Relaxed structures from a DFT study of Cl on C's site next to N on C's site in SiC (P63mc)

They can include metastable forms and reference structures, such as a clean host or a free molecule. Learned potentials proposed many of the starting structures, and made any amorphous part.

A periodic cell (C198ClNSi200, charge +2), relaxed in r2SCAN:
400
Lattice="15.3894 0 0 -7.6947 13.3276 0 0 0 20.1543" pbc="T T T"
Si 6.156 0.001 0.001
Si 9.234 0 0.003
Si 7.696 2.666 0.004
Si 6.158 5.333 0.001
Si 9.234 5.333 0
Si 7.696 7.997 -0.002
Si 0 10.663 -0.001
Si 3.079 10.661 0.001
C 0.003 -0.001 1.881
C 3.081 0 1.884
C 6.159 0.003 1.89
C 9.238 0.004 1.893
C -1.535 2.667 1.881
C 1.547 2.667 1.881
C 4.625 2.668 1.888
C 7.702 2.667 1.895
C 10.777 2.668 1.887
C -3.076 5.336 1.883
C 0.006 5.336 1.879
C 3.086 5.334 1.884
C 6.162 5.333 1.891
C 9.239 5.333 1.891
C -4.616 8.001 1.884
C -1.536 8.003 1.88
C 1.545 8 1.884
C 4.622 7.998 1.889
C 7.699 7.998 1.889
C -6.154 10.664 1.886
C -3.077 10.666 1.885
C 0.003 10.665 1.887
C 3.082 10.663 1.889
C 6.16 10.662 1.888
C 4.62 13.326 1.886
Si 0.007 1.775 2.494
Si 3.09 1.776 2.502
Si 6.166 1.779 2.519
Si 9.242 1.78 2.523
Si 12.311 1.775 2.502
Si -1.536 4.448 2.493
Si 1.548 4.447 2.496
Si 4.625 4.445 2.514
Si 7.702 4.444 2.521
Si 10.777 4.444 2.514
Si -3.075 7.118 2.503
Si 0.004 7.118 2.498
Si 3.084 7.112 2.512
Si 6.162 7.11 2.517
Si 9.238 7.109 2.517
Si -4.615 9.778 2.512
Si -1.536 9.78 2.51
Si 1.543 9.778 2.513
Si 4.621 9.775 2.516
Si 7.699 9.774 2.516
Si -6.153 12.44 2.511
Si -3.074 12.442 2.513
Si 0.003 12.442 2.516
Si 3.08 12.439 2.515
Si 6.159 12.438 2.512
C 0.014 1.777 4.393
C 3.101 1.775 4.401
C 6.174 1.782 4.419
C 9.253 1.783 4.428
C 12.315 1.771 4.4
C 1.55 4.448 4.399
C 4.627 4.445 4.415
C 7.706 4.444 4.42
C 10.786 4.444 4.416
C -1.531 4.451 4.392
C -3.07 7.125 4.397
C 0.006 7.127 4.398
C 3.085 7.112 4.413
C 6.164 7.109 4.415
C 9.243 7.107 4.417
C -4.613 9.781 4.411
C -1.534 9.785 4.406
C 1.543 9.779 4.411
C 4.622 9.775 4.414
C 7.701 9.774 4.414
C -6.151 12.444 4.412
C -3.071 12.445 4.411
C 0.005 12.444 4.411
C 3.081 12.439 4.411
C 6.161 12.44 4.413
Si 0.004 -0.001 5.026
Si 6.164 0.003 5.034
Si 9.239 0.001 5.034
Si 1.569 2.659 4.973
Si 4.639 2.669 5.03
Si 7.715 2.67 5.046
Si 10.794 2.67 5.048
Si 13.849 2.658 4.964
Si 3.093 5.338 5.025
Si 6.17 5.334 5.036
Si 9.244 5.33 5.04
Si -3.071 5.356 5.003
Si 0.008 5.357 4.971
Si -4.612 8.006 5.027
Si -1.536 8.015 5.018
Si 1.549 8.007 5.025
Si 4.627 7.999 5.033
Si 7.703 7.996 5.036
Si -6.153 10.665 5.032
Si -3.074 10.669 5.029
Si 0.005 10.67 5.029
Si 3.083 10.664 5.032
Si 6.162 10.66 5.033
Si -4.608 13.326 5.026
Si 4.618 13.32 5.028
C -0.001 0.01 6.928
C 3.084 0.007 6.923
C 6.163 0.004 6.926
C 9.236 0 6.92
C -1.527 2.662 6.869
C 1.573 2.664 6.894
C 4.64 2.667 6.926
C 7.73 2.667 6.943
C 3.092 5.335 6.93
C 6.173 5.33 6.93
C 9.254 5.322 6.937
C -3.059 5.377 6.888
C 0.014 5.357 6.895
C -4.609 8.009 6.92
C -1.526 8.019 6.912
C 1.546 8.003 6.922
C 4.627 7.996 6.927
C 7.706 7.993 6.927
C -6.154 10.67 6.926
C -3.074 10.672 6.921
C 0.004 10.671 6.921
C 3.08 10.662 6.925
C 6.162 10.66 6.925
C 4.615 13.322 6.919
C 10.836 2.674 6.968
Si 0.019 3.561 7.193
Si 1.546 0.88 7.536
Si 13.835 0.883 7.541
Si 3.115 3.561 7.538
Si 12.381 3.63 7.504
Si 1.565 6.238 7.537
Si 10.78 6.236 7.54
Si -1.529 6.259 7.526
Si -3.074 8.9 7.547
Si 0.01 8.903 7.549
Si -4.615 11.552 7.549
Si 4.629 0.888 7.553
Si 7.704 0.886 7.561
Si 10.77 0.872 7.564
Si 9.285 3.544 7.589
Si 6.19 3.555 7.559
Si 4.641 6.224 7.556
Si 7.716 6.215 7.56
Si 3.092 8.889 7.551
Si 6.169 8.882 7.556
Si 9.238 8.891 7.553
Si 4.62 11.541 7.554
Si -1.535 11.556 7.555
Si 1.541 11.55 7.557
Si 7.694 11.552 7.555
N 12.695 3.869 9.213
C 10.697 0.748 9.444
C 1.541 0.882 9.444
C 13.778 0.903 9.428
Cl 0.022 3.547 9.45
C 3.135 3.559 9.448
C 1.576 6.247 9.446
C 10.805 6.22 9.436
C -1.505 6.315 9.438
C -3.081 8.904 9.446
C 0.012 8.901 9.45
C 3.098 8.883 9.449
C 9.238 8.89 9.449
C -4.621 11.549 9.447
C 4.618 0.888 9.454
C 7.686 0.876 9.46
C 9.344 3.506 9.495
C 6.209 3.551 9.457
C 4.641 6.215 9.454
C 7.733 6.199 9.457
C 6.174 8.873 9.452
C 1.522 11.511 9.455
C 4.615 11.509 9.45
C -1.543 11.551 9.454
C 7.683 11.574 9.451
Si -3.023 5.396 10.029
Si 15.343 0.028 10.077
Si 7.743 2.646 10.097
Si 4.69 2.657 10.084
Si 3.115 5.344 10.092
Si 6.188 5.328 10.083
Si 9.28 5.303 10.088
Si -4.614 8.005 10.073
Si 1.565 8.048 10.082
Si 4.636 7.996 10.08
Si 7.711 7.984 10.078
Si -1.537 8.077 10.083
Si 6.159 10.65 10.078
Si -3.082 10.672 10.078
Si -0.007 10.662 10.083
Si 3.073 10.651 10.081
Si 9.223 10.67 10.077
Si -4.597 13.299 10.081
Si -1.541 13.322 10.085
Si 1.488 13.265 10.089
Si 4.568 13.264 10.073
Si 1.835 2.518 10.185
Si 13.085 2.463 10.227
Si 0.019 5.683 10.189
Si 10.755 2.418 10.259
C 12.301 5.307 11.917
C 3.069 0 11.966
C 15.366 0.011 11.955
C 1.539 2.668 11.978
C 4.614 2.664 11.97
C 7.679 2.656 11.982
C 13.786 2.683 11.963
C -0.004 5.347 11.98
C 3.084 5.335 11.967
C 6.161 5.328 11.969
C 9.235 5.327 11.971
C -1.547 8.004 11.968
C 1.538 8.001 11.968
C 4.62 7.996 11.966
C 7.696 7.994 11.965
C 10.767 7.996 11.959
C -3.088 10.663 11.965
C -0.013 10.655 11.972
C 3.071 10.656 11.969
C 6.151 10.661 11.965
C 9.224 10.667 11.962
C -1.552 13.322 11.974
C 1.511 13.309 11.984
C 4.593 13.321 11.971
C 10.683 2.628 12.104
Si -0.045 1.78 12.574
Si 3.097 1.761 12.631
Si 6.149 1.769 12.612
Si -1.571 4.442 12.595
Si 4.627 4.443 12.606
Si 7.695 4.435 12.608
Si 10.748 4.425 12.612
Si 1.555 4.458 12.606
Si -3.091 7.103 12.585
Si -0.005 7.147 12.631
Si 3.084 7.117 12.605
Si 6.159 7.107 12.602
Si 9.23 7.105 12.599
Si -4.626 9.775 12.597
Si -1.552 9.78 12.61
Si 1.533 9.781 12.608
Si 4.613 9.773 12.601
Si 7.689 9.772 12.598
Si -6.172 12.441 12.595
Si -3.085 12.434 12.607
Si -0.018 12.426 12.615
Si 3.056 12.429 12.612
Si 6.135 12.435 12.6
Si 9.172 1.747 12.668
Si 12.256 1.76 12.658
C -0.016 1.784 14.471
C 3.071 1.777 14.503
C 6.144 1.773 14.502
C 9.202 1.756 14.543
C 12.298 1.763 14.53
C -1.547 4.444 14.483
C 1.533 4.445 14.486
C 4.614 4.441 14.495
C 7.692 4.436 14.5
C 10.77 4.438 14.501
C -3.084 7.099 14.479
C -0.005 7.112 14.503
C 3.075 7.108 14.493
C 6.153 7.106 14.493
C 9.229 7.104 14.491
C -4.624 9.772 14.489
C -1.549 9.771 14.498
C 1.532 9.772 14.498
C 4.611 9.772 14.493
C 7.689 9.772 14.49
C -6.167 12.442 14.486
C -3.089 12.437 14.496
C -0.015 12.43 14.505
C 3.065 12.435 14.504
C 6.146 12.437 14.491
Si 15.378 0.001 15.11
Si 1.525 2.665 15.113
Si 4.614 2.666 15.128
Si 7.679 2.661 15.141
Si 10.753 2.656 15.134
Si 13.838 2.664 15.121
Si -0.008 5.33 15.118
Si 3.078 5.333 15.119
Si 6.156 5.33 15.122
Si 9.23 5.329 15.122
Si 12.303 5.329 15.121
Si -1.552 7.997 15.12
Si 1.54 8 15.125
Si 4.617 7.997 15.12
Si 7.692 7.995 15.118
Si 10.766 7.994 15.113
Si -3.088 10.66 15.121
Si -0.009 10.657 15.127
Si 3.073 10.659 15.124
Si 6.151 10.659 15.117
Si 9.226 10.661 15.114
Si -4.626 13.322 15.122
Si -1.549 13.323 15.127
Si 1.523 13.312 15.144
Si 4.606 13.316 15.135
C 3.073 0 17.005
C 6.15 -0.001 17.011
C 15.384 0.003 16.998
C 1.532 2.666 16.998
C 4.613 2.666 17.01
C 7.685 2.666 17.021
C 10.764 2.664 17.016
C 13.847 2.667 17.004
C -0.003 5.33 17.001
C 3.075 5.331 17.003
C 6.153 5.33 17.008
C 9.23 5.33 17.008
C 12.309 5.33 17.005
C -1.544 7.995 17.004
C 1.537 7.996 17.007
C 4.615 7.995 17.005
C 7.693 7.995 17.004
C 10.771 7.995 17
C -3.083 10.662 17.006
C -0.004 10.659 17.011
C 3.074 10.659 17.01
C 6.152 10.661 17.004
C 9.23 10.663 17.001
C 1.532 13.319 17.023
C 4.611 13.321 17.015
Si 1.534 0.888 17.631
Si 4.613 0.888 17.639
Si 7.69 0.886 17.646
Si 10.767 0.884 17.644
Si 13.846 0.887 17.634
Si -0.004 3.554 17.633
Si 3.074 3.554 17.633
Si 6.151 3.556 17.645
Si 9.227 3.554 17.644
Si 12.306 3.553 17.636
Si -1.543 6.219 17.634
Si 1.537 6.219 17.633
Si 4.617 6.22 17.636
Si 7.693 6.22 17.638
Si 10.769 6.22 17.635
Si -3.083 8.885 17.635
Si -0.003 8.884 17.636
Si 3.078 8.884 17.638
Si 6.155 8.884 17.636
Si 9.231 8.885 17.632
Si -4.621 11.55 17.635
Si -1.543 11.549 17.639
Si 1.536 11.545 17.646
Si 4.614 11.546 17.641
Si 7.691 11.551 17.631
C 1.538 0.889 19.526
C 4.616 0.89 19.532
C 7.694 0.889 19.538
C 10.772 0.888 19.536
C 13.85 0.889 19.528
C 0.001 3.555 19.526
C 3.079 3.555 19.527
C 6.156 3.556 19.537
C 9.233 3.556 19.536
C 12.311 3.555 19.53
C -1.539 6.221 19.527
C 1.541 6.22 19.527
C 4.619 6.22 19.53
C 7.696 6.22 19.532
C 10.772 6.221 19.529
C -3.079 8.886 19.528
C 0.001 8.885 19.529
C 3.08 8.885 19.531
C 6.157 8.885 19.53
C 9.233 8.887 19.527
C 1.54 11.549 19.538
C 4.617 11.548 19.533
C -4.618 11.551 19.528
C -1.539 11.551 19.533
C 7.694 11.551 19.526
Si 0 -0.001 20.145
Si 3.078 0 20.148
Si -1.539 2.666 20.144
Si 1.541 2.666 20.144
Si -3.079 5.333 20.147
Si 0.002 5.334 20.143
Si 3.081 5.333 20.147
Si -4.618 7.999 20.149
Si -1.539 7.999 20.146
Si 1.541 7.998 20.148
Si -6.156 10.663 20.149
Si 4.619 2.667 20.152
Si 10.772 2.666 20.152
Si 4.619 7.997 20.152
Si -3.079 10.664 20.15
Si 6.157 10.662 20.152
Si 4.617 13.326 20.151

A periodic cell (C198ClNSi200, charge +1, net moment 1 μB), relaxed in r2SCAN:
400
Lattice="15.3894 0 0 -7.6947 13.3276 0 0 0 20.1543" pbc="T T T"
Si 6.155 0.001 0.001
Si 9.234 0.001 0.003
Si 7.696 2.667 0.004
Si 10.772 2.667 -0.002
Si 6.158 5.332 0.001
Si 9.234 5.333 0
Si 7.696 7.997 -0.002
Si 0 10.662 -0.001
Si 3.079 10.661 0
C 0.003 -0.001 1.882
C 3.08 0.001 1.884
C 6.159 0.003 1.89
C 9.237 0.004 1.893
C 12.315 -0.001 1.886
C -1.535 2.667 1.882
C 1.546 2.667 1.881
C 4.624 2.668 1.888
C 7.702 2.668 1.895
C 10.777 2.668 1.888
C -3.076 5.336 1.883
C 0.005 5.336 1.88
C 3.085 5.334 1.884
C 6.162 5.333 1.891
C 9.238 5.333 1.891
C -4.616 8.001 1.884
C -1.536 8.003 1.88
C 1.544 8 1.883
C 4.622 7.998 1.888
C 7.699 7.998 1.889
C -6.154 10.664 1.886
C -3.077 10.666 1.885
C 0.003 10.665 1.887
C 3.082 10.663 1.889
C 6.16 10.662 1.888
Si 0.007 1.776 2.498
Si 3.089 1.777 2.505
Si 6.165 1.78 2.52
Si 9.242 1.781 2.524
Si 12.312 1.776 2.505
Si -1.536 4.448 2.496
Si 1.547 4.447 2.5
Si 4.624 4.445 2.516
Si 7.701 4.444 2.522
Si 10.777 4.444 2.516
Si -3.075 7.118 2.505
Si 0.004 7.118 2.501
Si 3.084 7.112 2.512
Si 6.161 7.11 2.519
Si 9.238 7.109 2.519
Si -4.615 9.778 2.514
Si -1.537 9.781 2.511
Si 1.542 9.778 2.514
Si 4.621 9.775 2.517
Si 7.699 9.774 2.517
Si -6.153 12.44 2.513
Si -3.074 12.442 2.514
Si 0.003 12.442 2.516
Si 3.08 12.439 2.516
Si 6.159 12.439 2.513
C 0.013 1.778 4.395
C 3.099 1.777 4.403
C 6.173 1.782 4.419
C 9.252 1.783 4.427
C 12.316 1.772 4.402
C 1.549 4.449 4.4
C 4.627 4.446 4.414
C 7.706 4.444 4.42
C 10.785 4.445 4.416
C -1.532 4.451 4.394
C -3.071 7.126 4.398
C 0.006 7.126 4.399
C 3.084 7.113 4.411
C 6.163 7.109 4.416
C 9.242 7.108 4.417
C -4.614 9.782 4.411
C -1.535 9.785 4.406
C 1.543 9.779 4.411
C 4.622 9.775 4.414
C 7.7 9.774 4.415
C -6.152 12.444 4.411
C -3.072 12.445 4.411
C 0.006 12.444 4.409
C 3.081 12.439 4.41
C 6.16 12.439 4.41
Si 0.003 -0.001 5.027
Si 3.086 0 5.031
Si 6.164 0.003 5.034
Si 9.238 0.001 5.035
Si 1.566 2.661 4.986
Si 4.637 2.669 5.034
Si 7.714 2.669 5.049
Si 10.793 2.67 5.05
Si 13.852 2.66 4.975
Si 3.092 5.339 5.026
Si 6.168 5.333 5.04
Si 9.244 5.33 5.042
Si -3.072 5.355 5.006
Si 0.009 5.355 4.981
Si -4.613 8.007 5.03
Si -1.535 8.015 5.021
Si 1.548 8.007 5.027
Si 4.626 7.999 5.035
Si 7.703 7.997 5.038
Si -6.153 10.666 5.036
Si -3.075 10.67 5.032
Si 0.004 10.67 5.031
Si 3.083 10.664 5.034
Si 6.161 10.661 5.035
Si 4.618 13.321 5.03
C -0.004 0.009 6.921
C 3.083 0.008 6.921
C 6.164 0.003 6.922
C 9.236 0 6.92
C -1.526 2.665 6.875
C 1.569 2.666 6.897
C 4.638 2.668 6.925
C 7.729 2.667 6.943
C 3.091 5.338 6.923
C 6.172 5.329 6.931
C 9.253 5.322 6.937
C -3.061 5.377 6.888
C 0.012 5.358 6.896
C -4.61 8.01 6.921
C -1.527 8.02 6.912
C 1.546 8.005 6.921
C 4.627 7.997 6.926
C 7.706 7.993 6.928
C -6.154 10.671 6.927
C -3.074 10.673 6.922
C 0.004 10.671 6.92
C 3.08 10.663 6.925
C 6.161 10.661 6.925
C 4.615 13.323 6.918
C 10.833 2.674 6.966
Si 0.019 3.564 7.244
Si 1.54 0.88 7.543
Si 13.836 0.885 7.543
Si 3.111 3.565 7.546
Si 12.378 3.629 7.507
Si 1.564 6.237 7.54
Si 10.779 6.236 7.542
Si -1.53 6.259 7.53
Si -3.074 8.902 7.549
Si 4.63 0.888 7.555
Si 7.703 0.886 7.562
Si 10.77 0.872 7.565
Si 9.283 3.543 7.591
Si 6.187 3.553 7.567
Si 4.638 6.223 7.558
Si 7.714 6.214 7.563
Si 0.009 8.903 7.551
Si 3.091 8.889 7.553
Si 6.168 8.883 7.557
Si 9.237 8.893 7.555
Si 4.62 11.542 7.555
Si -4.614 11.556 7.559
Si -1.535 11.557 7.556
Si 1.541 11.55 7.559
Si 7.693 11.555 7.557
N 12.669 3.866 9.216
C 10.698 0.749 9.443
C 1.526 0.855 9.428
C 4.631 0.88 9.445
C 13.778 0.903 9.427
C 3.148 3.583 9.433
C 10.802 6.223 9.437
C -1.51 6.316 9.437
C 1.572 6.251 9.446
C -3.08 8.904 9.447
C 0.012 8.901 9.45
C 3.096 8.883 9.45
C 7.689 0.876 9.46
C 6.21 3.546 9.462
C 9.344 3.507 9.495
Cl 0.044 3.556 9.452
C 4.64 6.218 9.454
C 7.731 6.199 9.458
C 6.173 8.874 9.453
C 9.237 8.892 9.45
C -1.541 11.549 9.454
C 1.523 11.512 9.456
C 4.615 11.511 9.451
C -4.616 11.551 9.453
C 7.681 11.572 9.452
Si -3.025 5.397 10.027
Si 15.348 0.032 10.072
Si 4.665 2.648 10.095
Si 7.742 2.647 10.096
Si 3.11 5.339 10.086
Si 6.184 5.322 10.083
Si 9.278 5.303 10.087
Si -4.614 8.007 10.072
Si 1.561 8.042 10.081
Si 4.635 7.994 10.079
Si 7.711 7.984 10.078
Si -1.537 8.073 10.082
Si -6.162 10.675 10.076
Si -3.084 10.674 10.078
Si -0.008 10.661 10.083
Si 3.074 10.65 10.08
Si 6.16 10.65 10.078
Si -4.601 13.325 10.092
Si -1.54 13.322 10.083
Si 1.489 13.268 10.089
Si 4.57 13.269 10.073
Si 13.097 2.466 10.225
Si 0.016 5.65 10.173
Si 2.028 2.401 10.273
Si 10.761 2.422 10.256
C 12.3 5.308 11.917
C 15.367 0.014 11.955
C 1.52 2.677 12.011
C 4.63 2.672 11.983
C 7.683 2.654 11.983
C 13.783 2.683 11.965
C -0.006 5.35 11.976
C 3.081 5.332 11.966
C 6.161 5.331 11.97
C 9.235 5.327 11.971
C -1.546 8.004 11.967
C 1.539 8.002 11.968
C 4.619 7.995 11.966
C 7.695 7.994 11.965
C 10.767 7.997 11.959
C -3.085 10.66 11.967
C -0.012 10.654 11.973
C 3.071 10.656 11.969
C 6.151 10.661 11.965
C 9.222 10.666 11.963
C -4.625 13.309 11.979
C -1.552 13.322 11.975
C 1.512 13.309 11.984
C 4.592 13.32 11.971
C 10.684 2.629 12.104
Si -0.042 1.79 12.574
Si 3.093 1.764 12.597
Si 6.15 1.773 12.613
Si -1.566 4.442 12.591
Si 4.628 4.441 12.607
Si 7.693 4.434 12.605
Si 10.749 4.425 12.61
Si 1.545 4.452 12.605
Si -3.09 7.103 12.582
Si -0.005 7.142 12.622
Si 3.082 7.113 12.601
Si 6.159 7.106 12.599
Si 9.23 7.105 12.597
Si -4.626 9.777 12.595
Si -1.552 9.778 12.607
Si 1.533 9.779 12.606
Si 4.613 9.773 12.6
Si 7.689 9.772 12.596
Si -6.169 12.441 12.596
Si -3.087 12.431 12.608
Si -0.019 12.426 12.613
Si 3.057 12.429 12.61
Si 6.139 12.438 12.597
Si 9.175 1.748 12.664
Si 12.257 1.762 12.652
C -0.018 1.781 14.476
C 3.076 1.773 14.497
C 6.147 1.771 14.505
C 9.203 1.755 14.542
C 12.298 1.763 14.528
C -1.546 4.443 14.483
C 1.534 4.448 14.49
C 4.613 4.442 14.498
C 7.692 4.435 14.5
C 10.77 4.439 14.501
C -3.084 7.099 14.479
C -0.005 7.111 14.5
C 3.075 7.108 14.493
C 6.154 7.106 14.493
C 9.229 7.104 14.491
C -4.624 9.772 14.49
C -1.548 9.77 14.498
C 1.532 9.772 14.498
C 4.612 9.772 14.493
C 7.689 9.771 14.49
C -6.168 12.442 14.49
C -3.085 12.435 14.5
C -0.014 12.429 14.506
C 3.066 12.434 14.504
C 6.146 12.437 14.492
Si 15.378 0.002 15.11
Si 1.532 2.662 15.105
Si 4.61 2.662 15.123
Si 7.679 2.66 15.14
Si 10.754 2.656 15.131
Si 13.84 2.663 15.119
Si -0.006 5.33 15.116
Si 3.077 5.332 15.119
Si 6.154 5.329 15.12
Si 9.229 5.328 15.12
Si 12.305 5.328 15.118
Si -1.55 7.995 15.117
Si 1.539 7.998 15.122
Si 4.616 7.996 15.117
Si 7.692 7.995 15.116
Si 10.766 7.994 15.111
Si -3.087 10.661 15.12
Si -0.009 10.657 15.125
Si 3.073 10.658 15.122
Si 6.151 10.66 15.115
Si 9.226 10.663 15.113
Si -4.625 13.326 15.118
Si -1.548 13.323 15.127
Si 1.523 13.313 15.141
Si 4.607 13.316 15.132
C 3.073 -0.001 17.006
C 15.384 0.002 17
C 1.533 2.666 16.997
C 4.613 2.666 17.01
C 7.686 2.666 17.022
C 10.765 2.664 17.016
C 13.846 2.667 17.005
C -0.004 5.331 17.002
C 3.076 5.331 17.005
C 6.154 5.33 17.008
C 9.231 5.33 17.008
C 12.309 5.33 17.005
C -1.544 7.994 17.003
C 1.537 7.995 17.006
C 4.615 7.995 17.005
C 7.693 7.995 17.004
C 10.771 7.995 17
C -3.082 10.661 17.007
C -0.004 10.659 17.011
C 3.075 10.659 17.01
C 6.153 10.661 17.004
C 9.23 10.662 17.002
C -1.544 13.326 17.013
C 1.533 13.319 17.023
C 4.612 13.321 17.015
Si 1.535 0.888 17.63
Si 4.612 0.888 17.638
Si 7.69 0.887 17.646
Si 10.767 0.885 17.643
Si 13.846 0.887 17.634
Si -0.003 3.553 17.631
Si 3.074 3.553 17.632
Si 6.151 3.555 17.644
Si 9.228 3.554 17.643
Si 12.306 3.553 17.636
Si -1.543 6.219 17.633
Si 1.537 6.219 17.633
Si 4.616 6.219 17.636
Si 7.693 6.219 17.637
Si 10.769 6.219 17.634
Si -3.082 8.885 17.634
Si -0.003 8.883 17.635
Si 3.078 8.883 17.637
Si 6.155 8.884 17.634
Si 9.231 8.885 17.632
Si -1.543 11.549 17.639
Si 1.536 11.545 17.645
Si 4.614 11.546 17.64
Si -4.621 11.55 17.634
Si 7.691 11.551 17.631
C 1.538 0.89 19.526
C 4.616 0.889 19.532
C 7.694 0.889 19.539
C 10.772 0.888 19.536
C 13.85 0.889 19.528
C 0.001 3.555 19.527
C 3.079 3.555 19.528
C 6.156 3.556 19.537
C 9.233 3.556 19.536
C 12.311 3.555 19.53
C -1.539 6.221 19.527
C 1.54 6.22 19.527
C 4.619 6.22 19.531
C 7.696 6.22 19.533
C 10.772 6.221 19.529
C -3.079 8.886 19.528
C 0 8.885 19.528
C 3.08 8.884 19.531
C 6.157 8.885 19.53
C 9.233 8.886 19.527
C 1.54 11.549 19.537
C 4.617 11.548 19.533
C -4.618 11.551 19.529
C -1.539 11.551 19.533
C 7.694 11.551 19.527
Si 0 -0.001 20.146
Si 3.077 0 20.149
Si -1.539 2.666 20.145
Si 1.541 2.666 20.145
Si -3.079 5.333 20.147
Si 0.002 5.333 20.144
Si 3.081 5.332 20.148
Si -4.618 7.999 20.149
Si -1.539 7.999 20.146
Si 1.541 7.998 20.148
Si -6.156 10.663 20.15
Si 4.618 2.667 20.152
Si 4.62 7.997 20.152
Si -3.079 10.663 20.151
Si 6.157 10.662 20.152
Si 4.617 13.326 20.151
